First-principles data

Q: What does HISS give for Ta5WCo4 (P4/mmm) (on the lattice of Ta5WMo4)?
A: The net magnetic moment is 0.72 μB per atom.

Q: What does DFT-r2SCAN give for MnCoNi14 (Amm2) (-1.2% uniaxial strain along [010])?
A: The net magnetic moment is 0.98 μB per atom.

Q: What does DFT-r2SCAN give for Pb₂Pd₂Nd (#139) (remark: not the ground state)?
A: The net magnetic moment is 0.75 μB per atom.

Task: estimate the DFT-PBEsol result for UNiSn5 (P4/mmm).
Answer: net magnetic moment 0.33 μB per atom

Q: What does DFT-r2SCAN give for Al₃NiAg₂Mo₂ (#99)?
A: The net magnetic moment is 0.21 μB per atom.

Q: What does PBEsol+SOC give for AlPrBaO₄ (#42)?
A: The net magnetic moment is 0.28 μB per atom.

Task: estimate the PBEsol+SOC result for FeBaGeO₆ (#149).
Answer: net magnetic moment 0.22 μB per atom

Q: What does N12 give for Nd2CuO4 (I4/mmm) (on the lattice of Dy2CuO4)?
A: The net magnetic moment is 0.81 μB per atom.